{"compound": "Ag4AuSnSb2", "space_group": "P-4m2, no. 115", "method": "PBEsol", "density of states within about 0.4 eV of the Fermi level [states/eV per atom]": 0.340}
{"compound": "TaNiSi", "space_group": "Pnma, no. 62", "system": "neutral nickel on the tantalum site, 24-site supercell", "method": "LDA", "density of states within about 0.4 eV of the Fermi level [states/eV per atom]": 0.558}
{"compound": "ordered Hf1.5Zr0.5N", "space_group": "P-3m1, no. 164", "system": "substitutional oxygen on the nitrogen site (next to 6 Hf), 1 in every 12 substituted", "method": "HSE06", "density of states within about 0.4 eV of the Fermi level [states/eV per atom]": 0.463}
{"compound": "ordered Zr0.25Ti0.75Zn2", "space_group": "P3m1, no. 156", "method": "HSE06", "density of states within about 0.4 eV of the Fermi level [states/eV per atom]": 0.341, "spin polarisation near the Fermi level [%]": -8.27, "largest spin moment on one atom [μB]": 1.541}
{"compound": "HfZr3Ti4N4", "space_group": "Pm, no. 6", "system": "substitutional oxygen on the nitrogen site (next to 5 Ti and 1 Zr), 1 in every 8 substituted", "method": "OFR2", "density of states within about 0.4 eV of the Fermi level [states/eV per atom]": 0.509}
{"compound": "Ti6CuAl", "space_group": "P-6m2, no. 187", "method": "PBEsol", "density of states within about 0.4 eV of the Fermi level [states/eV per atom]": 1.279}
{"compound": "Hf3Rh2NiGa2Al", "space_group": "Cm, no. 8", "method": "HSE06", "density of states within about 0.4 eV of the Fermi level [states/eV per atom]": 0.360}
{"compound": "Sr2MnFeO6", "space_group": "P4/mmm, no. 123", "system": "neutral boron at an interstitial site, 40-site supercell", "method": "PBEsol", "density of states within about 0.4 eV of the Fermi level [states/eV per atom]": 0.258, "spin polarisation near the Fermi level [%]": -16.12, "net spin moment of the cell [μB]": 25.09, "largest spin moment on one atom [μB]": 2.772}